Crystal; Space group; Case; Method; Remark; Result
the reaction N2* → 2 N* on Al/Cu-terminated θ-CuAl2(101); -; -; rev-vdW-DF2; -; "length of the breaking N-N bond at the TS 1.86 Å; transition-state imaginary-mode wavenumber with immobile slab atoms, sign dropped 384 cm^-1; net adsorbate charge at the transition state from Bader analysis -3.52 e; ΔE_ZPE‡ for the forward reaction -0.02 eV"
bare (110)-oriented tantalum surface; -; "O atom (in OH; bonded to H, and to 3 Ta of the surface; one of 2 alike) of reacted H2O2 (split into 2 × OH (on Ta)), adsorbed at an areal density of 0.81/nm²"; r²SCAN on r²SCAN+rVV10 geometries; other products may be lower; "ground-state Bader charge of O -1.39 e; q_Bader(O) with the core hole (hole charge included) -0.98 e; change in adsorbate Bader electron population from the ground state to the core-hole state (overestimates electron transfer) 0.44; range of initial-state O 1s core-level shifts among like atoms (max − min) 0.05 eV"
α-gallium nitride; -; P-Ga pair (P_{N}–Ga_{i}), N↑ − N↓ equivalent to 1 μB at q = +2 and 0 μB at q = +1; r2SCAN; "one charge is never the lowest (negative U); this method missed its lab check"; "ε(2+/1+) − Ev 1.34 eV; Ec − ε(2+/1+) 1.02 eV"
hydroxyl-terminated β-Ga2O3(010), 5.8 terminal OH and 5.8 bridging OH per nm²; -; reaction O-H* + Ta(NMe2)5 → O-Ta(NMe2)4* + HNMe2 (first ligand exchange), A = 1.37 nm² per surface cell; RPBE//r²SCAN+rVV10; "not checked against measurements; other bonds change too"; "overall reaction energy, from separated reactants to separated products 0.92 eV; reaction energy excluding product desorption (separated reactants to adsorbed products) 1.16 eV; ΔE_des of the gaseous product -0.24 eV"
antipolar orthorhombic (Pbca) Hf0.5Zr0.5O2 with Sn on 6.25% of the cation sites; -; clamped to the polar phase's (001) plane at 0% biaxial strain, in its own lowest orientation, one quasi-random Hf15Zr15Sn2O64 cell; HSE06 on r²SCAN+rVV10 geometries; not checked against measurements; computed energy gap (counting any defect levels) 5.47 eV
decomposition of adsorbed SiHI3 to adsorbed SiHI2 and adsorbed I on silicon-terminated HfSi(210) (indexed with b < c < a); -; -; rev-vdW-DF2; "this method missed its lab check; an adsorbate has partly split; it probably has a faster way to split; further bonds break past the saddle"; activation energy from the adsorbed reactant 0.09 eV
H2PO4⁻ attack on a Hf(OH)3-OHf(OH)3 cluster representing HfO2 with Hf–O bond rupture in aqueous medium; -; with 3 extra explicit water molecules and 1 M etchant, route where the new group first attaches to the metal; B3LYP-D4/C-PCM; "this method missed its lab check; the metal has fewer neighbors than in many solids, so may react far more easily than its film; the metal may hold too few waters; ωB97M-V's barriers on metals are below measured ones; forms with a further bridge, which can be much lower, were left out"; Gibbs free energy increase at 25 °C between the two points that define the ωB97M-V barrier 34.7 kJ/mol
MoBr2* → MoBr* + Br* on O-precovered, Si-terminated tetragonal MoSi2(112) (12.1 O/nm²); -; in-plane cell area 1.24 nm²; harmonic transition-state theory on RPBE//rev-vdW-DF2; "the surface itself rearranges; the layer rearranges into a higher form than its reference, and a lower one may exist; the layer has a lower arrangement that the search missed; the saddle has no imaginary mode on a rigid slab; may include a further rebuilding of the surface"; log10 of the reverse rate constant in s⁻¹ at 300 °C, per site at unit coverages -2.2
the gas-phase oxidative addition Ir(CH2CHCH2)(CO)3 + SiH4 → IrH(CH2CHCH2)(SiH3)(CO)3; -; -; ωB97M-V on a saddle from the learned potential OrbMol-v2; "not checked against measurements; DFT didn't confirm this saddle"; saddle-point electronic energy on the singlet PES relative to the reactant asymptote 39.5 kJ/mol
amorphous multicomponent oxide with In, Ga and Zn cations in a mole ratio of 3:1:2; -; "Zn atom (bonded to 4 O; 3.72 Å from the defect) at interstitial H (charge +1; as a hydroxyl; nearest metals Zn at 2.5 Å, In at 2.5 Å, In at 2.8 Å, In at 2.9 Å and Ga at 2.9 Å)"; LAK on r²SCAN geometries; "such values missed their lab check; a learned potential made the glass"; ⁶⁷Zn quadrupolar coupling constant C_Q 29.5 MHz
amorphous oxide of In and Zn in the atomic ratio 1:2; -; Zn atom (bonded to 4 O at 1.90 to 2.07 Å), no defects, quench #5; HSE06 on r²SCAN geometries; "such values missed their lab check; a learned potential made the glass"; ⁶⁷Zn quadrupolar coupling constant C_Q 22.9 MHz
amorphous Si2N2O with 1.7 NH2, 3.4 OH and 3.4 NH per nm²; -; etch step (*NH)2(*O)Si(OH) + HF(g) + H2O(g) → (*NH)2(*O)SiF + H2O(g) + H2O(g) (HF replacing OH, with H2O as the proton's relay), at the Si that starts bonded to O at 1.62, O at 1.66, N at 1.70 and N at 1.73 Å, whose 1.62 Å bond breaks, 1.18 nm² cell; r²SCAN+rVV10; "its edge-sharing tetrahedra may be unusually reactive; one patch of a glass that a learned potential made; one site of one small amorphous model; the surface is metastable, as it has a lower form"; ZPE contribution to the overall reaction energy (reactants and products both separated) 0.01 eV
(111)-oriented Cu2O with a clean surface; -; etch step COF2(g) → COF (on 1 Cu and 1 O) + F (on 2 Cu), with the surface's Cu-Cu formed, and Cu-Cu, Cu-Cu, Cu-O and Cu-O parted (COF2 breaking its C-F bond), surface area of 1.24 nm² per cell; r²SCAN+rVV10; "not checked against measurements; the reference surface relaxed to a lower form; the surface is metastable, as it has a lower form"; reaction energy from the separated reactants to the product -1.97 eV
Sn grain-boundary diffusion in the Σ = 11 (113)[1-10] symmetric tilt GB of FCC Ir; -; -; RPBE; the same calculation in r2SCAN missed its lab check; ΔE for moving the solute from its most stable bulk Ir site to the segregation site (negative = downhill) -0.43 eV
carbon (C); Fd-3m; nitrogen-vacancy (NV) center (N_{C}–V_{C}), N↑ − N↓ equivalent to 1 μB at q = 0 and 2 μB at q = -1; HISS; "may be a broken-symmetry spin state; such values missed their lab check"; "vertical PL energy, conduction band electron captured by the defect at q = 0 2.80 eV; vertical photoionization energy for electron emission from charge state -1 3.05 eV; vertical emission energy for recombination of a valence band hole with the defect in charge state -1 2.97 eV; vertical optical ionization energy, hole to the valence band, initial charge state 0 3.22 eV"
Na+Al co-substituted ZnO in the zinc blende structure (cation site fractions: Na 8.33%, Al 8.33%); -; zero stress, one Zn40Na4Al4O48 special quasirandom structure (SQS); r²SCAN+rVV10; -; "mean Bader net atomic charge on zinc 1.28 e; mean Bader net atomic charge on aluminum 2.56 e; mean Bader net atomic charge on sodium 0.85 e; mean Bader net atomic charge on oxygen -1.35 e"
baddeleyite-type hafnium oxide; -; Si-W pair (Si_{Hf}–W_{Hf}), total spin moment of 1 μB in the +1 charge state and 2 μB in the 0 charge state, with a metastable structure in the +1 charge state; DD-r²SCAN; -; "mass-weighted displacement ΔQ between charge states +1 and 0 1.70 amu^½ Å; maximum displacement of any atom between the q = +1 and q = 0 geometries 0.12 Å"
α-cristobalite SiO2(101) with 4.9 single silanols per nm²; -; band of the bend of OH bonded to Hf and Si (one mode per cell) at the reacting site after the step O-HfCl3* + iPrOH → O-HfCl2(OiPr)* + HCl (earlier: HfCl4 binds at O-H and loses Cl as HCl), 1.6 nm² cell; rev-vdW-DF2; "not checked against measurements; the product may have lower forms"; absolute IR intensity A per cell (E-field perpendicular to the surface) 100 km/mol
bare (110)-oriented copper surface; -; ordered monolayer of the phosphonic acid C4H11O3P (R-PO(OH)2 → RPO3H* + ½ H2, R = butyl), 4.46 molecules per square nanometre, with 2 in the computational cell; BEEF-vdW on rev-vdW-DF2 geometries; not checked against measurements; work function of the surface without the monolayer 4.65 eV
a single H adatom on Pd(111); -; -; PBEsol; not checked against measurements; adatom adsorption energy, E_ads = E(slab+atom) − E(slab) − E(atom) -3.157 eV
ordered Mg0.5Zn0.5Se; P-4m2; Cr incorporated on the Zn sublattice (Cr_{Zn}), ordered structure, atoms exchanged with the bulk elements; HSE06; "a hybrid suits this metal reservoir poorly; not checked against measurements"; "defect formation energy E^f for a mid-gap Fermi level 0.71 eV; q minimizing the formation energy E_f(q) at EF = Eg/2 above the VBM 0.00 e; formation energy in the +1 charge state with the Fermi level at the valence band maximum -0.04 eV; formation energy in the 0 charge state with the Fermi level at the valence band maximum 0.71 eV; formation energy in the -1 charge state with the Fermi level at the valence band maximum 3.19 eV"
Ti2AlC; P6_3/mmc; Cd incorporated on the C sublattice (Cd_{C}); RPBE on r²SCAN geometries; not checked against measurements; Cd impurity formation energy, referenced to bulk Cd and diamond 7.83 eV
amorphous InGaZnO4 surface with 6.9 OH groups per square nanometer; -; reaction O-H* + W(NtBu)2(NMe2)2 → O-W(NtBu)2(NMe2)* + HNMe2 (first ligand exchange), in-plane supercell area of 1.16 nm²; r²SCAN+rVV10; "crowded by its periodic images; one patch of a glass that a learned potential made"; "zero-point energy correction to the activation barrier from the adsorbed state -0.06 eV; zero-point energy correction to the transition-state energy relative to the separated reactants -0.07 eV"
ScF3 (bulk); Pm-3m; etch reaction ScF3(s) + 3 Hacnac(g) → Sc(acnac)3(g) + 3 HF(g) (acnac = 4-iminopent-2-en-2-olate); HSE06-D3(BJ)//r²SCAN+rVV10; only r2SCAN+rVV10 has a lab check's verdict; ΔE_rxn per atom removed (overall reaction) 3.26 eV
reaction NiCp2* → Ni(Cp)* + (Cp)* on Ni/Si-terminated NiSi(111) precovered with 1.3 (Cp) per nm²; -; in-plane cell area 1.54 nm²; harmonic transition-state theory on r²SCAN+rVV10//rev-vdW-DF2; "the same calculation in rev-vdW-DF2 missed its lab check on clean surfaces' barriers; the saddle is mainly another motion than the bond's breaking; may be too fast, as any rise to the separated fragments isn't counted"; "log10 of the rate constant of the forward reaction in s⁻¹ at 200 °C 2.9; log10 of the rate constant of the forward reaction in s⁻¹ at 300 °C 4.9; log10 of the rate constant of the forward reaction in s⁻¹ at 400 °C 6.3"
V_O–NH complex near the o-HfO2(100)/a-SiO2 interface; -; within orthorhombic-phase HfO2 at a distance of 0.7 Å from interface 1; HSE06; "one site in one model; shallow levels aren't counted; the passivant doesn't stay bonded at the defect; includes a wider rearrangement of the stack; a more oxidized form may be more stable; its depth differs with its charge"; "thermodynamically stable charge state at EF = E_VBM of orthorhombic HfO2 6 e; lowest-formation-energy charge state at the CBM of orthorhombic HfO2 0.00 e"
the reaction Co(iPr-amd)2(g) + 2 SiH3Cl(g) → CoSi2(s) + 4 CH3CCH(g) + 2 CH3CN(g) + 8 H2(g) + N2(g) + 2 HCl(g); -; iPr-amd: N,N'-diisopropylacetamidinate; ωB97M-V with measured sublimation enthalpies and rev-vdW-DF2's formation energy of the solid; this method missed its lab check; change in enthalpy on reaction, ΔH, at 298 K 10.89 eV
a free-standing (0001) film of 7 cation layers cut from α (corundum, R-3c) Al2O3; -; indexed on a 4.8 × 4.8 × 13.0 Å cell, 2×2 cell, bare, doped with 1 Ga for Al per 78 Å² cell, dopants in the outermost cation layer; PBEsol on r²SCAN+rVV10 geometries; the same calculation in r2SCAN+rVV10 missed its lab check; Ga segregation energy relative to the film center, negative when favorable -0.648 eV per Ga
H-terminated Ge(100)-(2×1) (one H per dimer atom); -; etch step (*Ge)2(*GeH)Ge• + NF3(g) → (*Ge)2(*GeH)GeF + NF2(g) (the dangling bond taking F from NF3), simulation cell of 1.28 nm²; transition-state theory on HSE06-D3(BJ)//r²SCAN+rVV10; "this method missed its lab check on barriers; semilocal DFT tends to lower or remove radicals' barriers"; "log10 of the reaction rate per free site in s⁻¹ from the gas phase at 1 Torr and 25 °C -0.9; log10 of the reaction rate per free site in s⁻¹ from the gas phase at 1 Torr and 250 °C 0.9; log10 of the reaction rate per free site in s⁻¹ from the gas phase at 1 Torr and 600 °C 2.1; log10 of the rate constant in s⁻¹ for passage from the adsorbed state through the TS at 25 °C 7.6"
hydrogen interstitial defect in a-In-Sn-O, In/Sn = 5/1; -; -; DD-PBE0; "a learned potential made the glass; not checked against measurements; some of its traps are shallow in r2SCAN, and may ionise in a larger cell"; std. dev. across sites of the relative energy of OH with two neighboring trapped electrons vs. the hydride (charge -1) 0.48 eV
zinc-blende GaP; F-43m; Mg on Ga's site next to interstitial H, charge -1, spin 1/2, about Cs symmetry, nucleus: Mg with 1 H at 2.13 Å and 4 P at 2.44 to 2.49 Å, part of the defect, 3.92 Å from the atom with the most spin; DD-PBE0 on HSE06 geometries; "this charge is never the stable one; the isotropic part lacks core polarization"; "isotropic part of the ²⁵Mg hyperfine tensor -6.72 MHz; ²⁵Mg axial hyperfine parameter b (A∥ = a + 2b) -0.46 MHz"
decomposition of chemisorbed or physisorbed CH2N to surface-bound CH2 and N on Si/Ti-terminated Ti5Si3(0001); -; -; r²SCAN+rVV10//rev-vdW-DF2; "not checked against measurements; run without spin, with rev-vdW-DF2's change with spin added; the program warned about an electronic state; an adsorbed atom has sunk below the surface"; surface reaction energy ΔE, each adsorbate in its own cell -2.97 eV